DFT results

| compound | symmetry | theory | remark | energy relative to the P-31m order with 67% unlike pairs [meV/atom] |
|---|---|---|---|---|
| Hf2NbTe6 | No. 163 | HSE06+D3(BJ) | doubtful: it includes the strain energy of another functional's geometry | -0.178 |
| Li2TeF6 | No. 149 | WC | doubtful: it includes the strain energy of another functional's geometry | 52.05 |